Computed values

Q: What does r2SCAN+rVV10 give for monoclinic Cs₃SmP₂S₈ (P2₁/c)?
A: The m*_h,b is 0.74 mₑ and the effective hole mass along a direction tilted 6° from the normal to the b–c plane is 8.6 mₑ.

Task: estimate the r2SCAN+U result for orthorhombic Rb₃Mn₂Cl₄F₃ (Imm2).
Answer: hole effective mass along the a axis 5.3 mₑ and m*_h,b 26 mₑ

Q: What does r2SCAN+rVV10 give for K2PuSbTe4 (P2/m)?
A: The m*_h,b is 4.4 mₑ and the hole eff. mass (2° from a) is 6.1 mₑ.

Q: What does DFT (r2SCAN) give for monoclinic Ca₂TiO(PO₄)₂ (Cc)?
A: The hole eff. mass (16° from a) is 2.5 mₑ, the m* of holes at 16° from the normal to (001) is 8.0 mₑ and the m*_h,b is 9.1 mₑ.

Task: estimate the r2SCAN+rVV10 result for orthorhombic NbF₅ (Pmc2₁).
Answer: c-axis hole effective mass 19 mₑ and hole effective mass along the a axis 20 mₑ

Task: estimate the r2SCAN+rVV10 result for zincalstibite (Zn₂AlSb(OH)₁₂).
Answer: m_h* (ab plane) 1.7 mₑ

Q: What does r2SCAN+rVV10 give for triclinic ZnGa₂TeSe₃ (P1)?
A: The hole effective mass at 3° from [111̄] is 0.19 mₑ, the hole effective mass at 8° from [111] is 1.4 mₑ and the hole effective mass at 3° from [11̄0] is 3.3 mₑ.

Q: What does DFT (r2SCAN) give for monoclinic ordered Sr₀.₂₅Ca₀.₇₅HfO₃ (Pm)?
A: The m*_h,b is 1.8 mₑ, the c-axis hole effective mass is 3.4 mₑ and the hole effective mass along the a axis is 4.1 mₑ.